DFT results

* Rb2KAuO2 (Pnnm): r2SCAN+rVV10 first-neighbor distance r(Au–O) 2.01 Å, first-neighbor distance r(Rb–O) 2.68 Å, first-neighbor distance r(K–O) 2.81 Å
* CaPdAu (Imma): r2SCAN first-neighbor distance r(Pd–Au) 2.76 Å, first-neighbor distance r(Ca–Pd) 3.21 Å